Calculations on L12 ScPt3 (space group Pm-3m) with MS2 yield a density of 16.96 g/cm³ and a states at Fermi level of 0.69 per eV per atom.
With HSE06, we obtain for AlSe (space group P63/mmc) a volume of 28 Å³/atom.
With r2SCAN, we obtain for the (111) Cd$_{15}$Zn$_{16}$GaPTe$_{31}$ surface (space group No. 8) a surface energy of 0.3 J/m2.
With r2SCAN, we obtain for Y$_{3}$Bi$_{2}$Cu$_{4}$O$_{6}$ (space group No. 164) a volume of 17 Å³/atom.
Calculations on NaLiZn4Ta4F30 (space group P2/c) with r2SCAN yield a volume of 14 Å³/atom.
Calculations on 3R-copper gallium oxide with r2SCAN yield an energy of formation of -1.5 eV/atom.
Calculations on Mo$_{7}$Tc$_{2}$Pb (space group No. 129) with PBEsol yield a computed band gap of 0.0 eV.
Measurements on Ag2GeO3 (phase not stated) find a band gap of 1.8 eV. With r2SCAN, we obtain for silver metagermanate (space group No. 87) a computed band gap of 0.7 eV.
Calculations on the (001) surface of KTi4GeO2Te2 (space group P4mm) with r2SCAN (remark: on the K side of (001), nearest to Ge and K) yield an energy of H2's fragments side by side in r2SCAN of 0.52 eV.
Calculations on RbAu(OH)$_{4}$ (space group No. 38) with r2SCAN yield a density of 4.90 g/cm³, an energy above competing phases of -39 meV/atom and a cohesive energy of 3.51 eV/atom.
With r2SCAN, we obtain for Mo$_{3}$Fe$_{3}$SiP$_{2}$ (space group No. 189) a bulk modulus of 220 GPa.
Calculations on Ca6RhCu3Zn2As6 (space group P-62m) with HSE06 yield a net moment of 0.0 μB/atom.
Calculations on Cu$_{3}$Ga$_{5}$Sb$_{2}$S$_{6}$ (space group No. 217) with r2SCAN yield a net moment of 0.0 μB/atom.
Calculations on rhombohedral BiAlO$_{3}$ (space group No. 161) with DD-RSH-CAM with spin-orbit coupling yield a computed excess of the least direct gap over the band gap by DD-RSH-CAM of 0.00 eV.
Calculations on K$_{2}$CuVSe$_{4}$ (space group No. 70) with HSE06 yield a computed least direct gap of 2.10 eV and a computed band gap with spin-orbit coupling of 1.90 eV.
With HSE06, we obtain for YBi(BO$_{3}$)$_{2}$ (space group No. 31) a computed least direct gap of 4.89 eV and a computed band gap with spin-orbit coupling of 3.88 eV.